First-principles data

Cd2S3TeZn2 (P3m1, trigonal), P_Te (next to 1 Cd and 3 Zn), 1 out of 6 by r2SCAN+D4 => substitution energy 0.7 eV